DFT results

intermetallic Mg7Pt2Au2 (Imm2, No. 44), (1 1 2) facet
functional: DFT-r2SCAN
E_surf: 1.06 J/m^2

InTi4N3 (P63/mmc)
functional: DFT-r2SCAN
λ × mean-squared phonon energy from r2SCAN (SOC correction included, if any): 325 meV²
Allen-Dynes logarithmic average frequency ωln (r2SCAN, any SOC correction included): 32.5 meV

lanthanum cobalt antimonide LaCoSb2 (P4/nmm, No. 129)
functional: r2SCAN+DMFT at 600 K with a fixed double counting
change in resistivity ρ on lowering the assumed scattering rate from Γ to Γ/10: 63 %

lanthanum copper oxide La2Cu2O5 (Pbam, No. 55)
functional: r2SCAN+U
theoretical VBM–CBM gap: 1.57 eV

intermetallic Sc5Sn3 (P63/mcm, No. 193)
functional: r2SCAN, from the optical spectrum
intraband plasma energy ħω_p: 1.67 eV

In2 Se4 Te1 (I4/m, No. 87)
functional: r2SCAN+rVV10
κ_lat along the a axis at room temperature from the phonon Boltzmann equation in r2SCAN: 2.94 W/m-K
lattice contribution to the thermal conductivity along b at room temperature (Boltzmann transport, r2SCAN meta-GGA): 2.94 W/m-K
r2SCAN BTE lattice thermal conductivity along c at room temperature: 3.94 W/m-K
cutoff MFP giving half of the total lattice thermal conductivity at room temperature by the BTE with the r2SCAN meta-GGA: 50.3 nm
isotropic average of the lattice thermal conductivity tensor at room temperature without isotopic disorder (phonon Boltzmann equation, r2SCAN meta-GGA): 3.31 W/m-K
four-phonon contribution to the total scattering rate of heat-carrying phonons at room temperature (BTE, r2SCAN): 10.9 %

copper manganese telluride CuMn2Te4 (Fd-3m, No. 227), (1 0 0) facet
functional: DFT-r2SCAN
E_surf: 0.34 J/m^2

calcium rhodium germanide Ca2Rh3Ge (R-3m, No. 166)
functional: linear response in PBEsol
λep: 0.36

TiP-type HfAs
functional: r2SCAN+rVV10
crystal density: 10.75 g/cm3
energy above the lowest-energy combination of other phases: -187 meV/atom
E_coh per atom: 6.05 eV/atom
total density of states (TDOS) at EF: 0.28 per eV per atom

sodium barium oxide NaBa2O (Cmme, No. 67)
functional: r2SCAN+rVV10, for the best-conducting or the mean polarisation
lowest plasmon energy for the most conductive or the average polarisation: 3.09 eV

ordered Hg0.75Zn0.25S (I-42m, No. 121)
functional: r2SCAN+rVV10
shear modulus μ: 17 GPa
modulus of elasticity in tension: 47 GPa

SrZn2O3 (Pmn21)
functional: DFT-HSE06
theoretical direct gap Eg^dir: 3.24 eV

intermetallic La2Mg2Al15 (R-3m, No. 166)
functional: DFT-r2SCAN
crystal density: 3.39 g/cm3
energy above the lowest-energy combination of other phases: 4 meV/atom
E_coh per atom: 3.64 eV/atom
total density of states (TDOS) at EF: 0.47 per eV per atom

zirconium nitride Zr4N5 (C2/m, No. 12)
functional: r2SCAN, harmonic
r2SCAN frequency of the lowest optical mode at Γ (negative values denote imaginary frequencies): 126 cm⁻¹
highest Γ-point phonon frequency without LO-TO splitting (r2SCAN): 716 cm⁻¹
minimum r2SCAN phonon frequency at cell-doubling zone-boundary points (negative if imaginary): 79 cm⁻¹
wavenumber of the largest imaginary mode at the r²SCAN level (written as negative, 0 if absent): 0 cm⁻¹
highest r2SCAN phonon frequency: 720 cm⁻¹
centre of gravity of the r²SCAN vibrational density of states: 357 cm⁻¹

titanium monoxide (TiO) (Fm-3m, No. 225), gap: HSE06, wavelength: 248, period: 100, width: 30, height: 150
functional: Meep, on PBEsol
polarization extinction ratio (PER) of the wire grid at 248 nm: -0.2 dB
wire grid polarizer transmission (248 nm): 67 %

intermetallic CaNi3Cu2 (P6/mmm, No. 191)
functional: DFT-r2SCAN
E_form: -0.09 eV/atom

Gd3CuO6 (P-1), temperature: 300
functional: DFT-HSE06
4-phonon scattering normalised by total scattering for heat-transporting modes at room temperature (phonon Boltzmann equation, HSE06 hybrid DFT): 15.8 %
thermal-conductivity-weighted median phonon mean free path at room temperature from HSE06 BTE calculations: 19.1 nm

Sr3LaMnCrO8 (Amm2)
functional: r2SCAN+U
cell volume per atom: 13.1 Å³ per atom

intermetallic DyZrSn (P4/nmm, No. 129)
functional: DFT-r2SCAN
cell volume per atom: 26.1 Å³ per atom

copper indium aluminum selenide Cu3In2AlSe6 (C2, No. 5)
functional: DFT-HSE06
theoretical direct gap Eg^dir: 1.24 eV
crystal density: 5.34 g/cm3
energy above the lowest-energy combination of other phases: 4 meV/atom

Ag2 Mg1 Se4 Si1 (I-42m, No. 121), (1 0 2) facet
functional: DD-RSH-CAM, as a correction to r2SCAN+rVV10
E_vac − E_VBM (DD-RSH-CAM): 6.42 eV
DD-RSH-CAM electron affinity: 4.08 eV

Mg3ZnSe4 (P-43m), temperature: 300, mass of: Mg, mass: 112.4
functional: Boltzmann equation in r2SCAN+rVV10, with Mg's mass set to 112.4
Tr(κph)/3 at room temperature from the phonon Boltzmann equation at the r2SCAN level, with one atomic species assigned a different mass: 10.26 W/m-K
phonon thermal conductivity κph in the highest-κ direction at room temperature, from the Boltzmann equation with r2SCAN and a modified mass for one element: 10.26 W/m-K
κ_lat along the lowest-conductivity axis (T = 300 K, BTE, r²SCAN, mass of one atomic species changed): 10.26 W/m-K
ratio of maximum to minimum directional lattice thermal conductivity at room temperature from the Boltzmann transport equation with r2SCAN and an altered atomic mass for one element: 1.00
κ_lat (avg., isotopically pure, 300 K, r2SCAN-BTE, mass of one element modified): 10.78 W/m-K
average frequency-normalised phonon broadening at room temperature from Boltzmann transport in r2SCAN with a modified mass for one element: 1.26 %

CsP3O8 (P-3)
functional: DFT-r2SCAN
bulk modulus B: 51 GPa

sodium niobium oxide NaNb3O6 (Immm, No. 71), temperature: 300
functional: Boltzmann equation in r2SCAN
mean phonon Γ/ω at room temperature (r2SCAN BTE): 1.64 %
relative coherence contribution to the lattice thermal conductivity at room temperature (BTE, r2SCAN): 5.29 %

Ge1 Si1 Zr3 (Cmmm, No. 65), (2 1 0) facet
functional: DFT-r2SCAN
E_surf: 2.05 J/m^2

zinc indium tin oxide ZnIn2SnO6 (R3, No. 146)
functional: DFT-HSE06
total magnetic moment per atom: 0.00 μB/atom

MgSb2 (I4122)
functional: strained cells' levels (r2SCAN, without spin-orbit coupling)
electron deformation potential: 2.0 eV

copper zinc germanide Cu5Zn2Ge (Pm, No. 6), (2 0 1) facet
functional: DFT-r2SCAN
E_surf: 1.01 J/m^2

iron distannide (FeSn2) (I4/mcm, No. 140)
functional: DFT-r2SCAN
crystal density: 8.45 g/cm3
energy above the lowest-energy combination of other phases: 124 meV/atom
E_coh per atom: 3.60 eV/atom
total density of states (TDOS) at EF: 0.18 per eV per atom

Cd1 Cu2 S2 Sn1 Te2 (C2, No. 5), carriers: holes, per-atom: 0.05
functional: DFT-r2SCAN
r2SCAN superconducting transition temperature at a doping of 0.05 holes per atom: 0.0 K
superconducting Tc from an anisotropic r2SCAN calculation at a hole concentration of 0.05 per atom: 0.0 K
r2SCAN electron-phonon coupling constant λ at a doping of 0.05 holes per atom: 0.191
logarithmic average phonon frequency ω_log at 0.05 holes per atom in r2SCAN: 10.8 meV

strontium copper phosphide SrCuP (P63/mmc, No. 194)
functional: DFT-r2SCAN
cell volume per atom: 20.7 Å³ per atom

nickel manganese oxide Ni34Mn3O40 (I4/mmm, No. 139)
functional: r2SCAN+U
shear modulus μ: 100 GPa
modulus of elasticity in tension: 256 GPa